{"compound": "monoclinic HfO2", "space_group": "P21/c", "system": "interstitial Co, charge +3, spin 1, about Ci symmetry, nucleus: O with 4 Hf at 2.15 to 2.27 Å, 2.58 Å from the atom with the most spin, mean of 2 alike", "method": "HSE", "principal ¹⁷O hyperfine value (smallest in size) [MHz]": -4.75, "principal ¹⁷O hyperfine value (middle in size) [MHz]": -4.78, "principal ¹⁷O hyperfine value (largest in size) [MHz]": -15.9, "core-polarization part of the isotropic ¹⁷O hyperfine coupling [MHz]": 2.63}
{"compound": "RP-type layered perovskite Sr₂HfO₄", "system": "(001) film at -2% biaxial strain, space group Pbca, the ideal Ruddlesden-Popper cell's axes a ≤ b", "method": "GGA-PBEsol", "remark": "not checked against measurements", "lattice constant a [Å]": 4.029, "lattice constant b [Å]": 4.029, "lattice constant c [Å]": 12.835, "volume per formula unit [Å³]": 104.16, "mean bond angle at the anions that join octahedra [degrees]": 156.7}
{"compound": "the aqueous equilibrium [Pb(NH3)(H2O)5]²⁺ + NH3 ⇌ [Pb(NH3)2(H2O)2]²⁺ + 3 H2O", "method": "DLPNO-CCSD(T)/CBS//B3LYP-D4 plus ωB97M-V/SMD solvation with no outer waters", "remark": "the same calculation in ωB97M-V/SMD missed its lab check; the method's mean absolute error on like measurements is 9.5 log units", "log10 of the binding constant at 25 °C": 5.9}
{"compound": "splitting of chemisorbed CH₃ into adsorbed CH₂ and a hydrogen adatom on Si-terminated NiSi₂(111)", "method": "optB88-vdW//rev-vdW-DF2", "remark": "the same calculation in rev-vdW-DF2 missed its lab check", "activation barrier from the adsorbed reactant [eV]": 1.93}